compound, symmetry, theory, remark, intrinsic Seebeck coefficient at 300 K [uV/K], intrinsic Seebeck coefficient at 600 K [uV/K], intrinsic Seebeck coefficient at 900 K [uV/K]
Cu2TeSe3, Cc, r2SCAN with spin–orbit coupling, "The undoped crystal's own electrons and holes change the coefficient by 10 μV/K or more up to 10¹⁹ per cm³ at 600 K and up to 10²⁰ at 900 K, and the second set's often at heavier doping and lower temperature too. Those values hang on the gap, and on giving electrons and holes the same relaxation time. r2SCAN usually makes a gap too narrow. HSE06 gives these bands a gap of 0.97 eV", -217, -70, -6